transition-state theory on PBEsol with r2SCAN+rVV10's prefactor run on Ir_1 on Mo(211) (remark: the same calculation in r2SCAN+rVV10 missed its lab check on barriers; the prefactor is assumed, and may be tenfold off) finished: rate per path of exchange with a surface atom (25 °C) = 2.8e-11 s⁻¹, rate per path of exchange with a surface atom (100 °C) = 1.1e-06 s⁻¹, rate per path of exchange with a surface atom (250 °C) = 0.18 s⁻¹, rate per path of exchange with a surface atom (400 °C) = 140 s⁻¹
r2SCAN ΔSCF run on amorphous indium zinc oxide with an atomic In:Zn ratio of 1:1, In atom (neighbours O at 2.13, 2.16, 2.27 and 2.28 Å; H at 1.79 Å; nearest metal Zn at 3.11 Å; 1.79 Å from the defect) at an O vacancy holding one H (charge +1; as H on metal; the missing O was bonded to 2 In and 1 Zn; nearest metals In at 2.0 Å, Zn at 2.1 Å, In at 2.2 Å, In at 3.1 Å and Zn at 3.7 Å) (remark: not checked against measurements; a learned potential made the glass; without the cell's charged background, about 0.2 eV higher per unit of positive charge) finished: core-level In 3d binding-energy shift (relative to its element's mean in the defect-free film) = 0.64 eV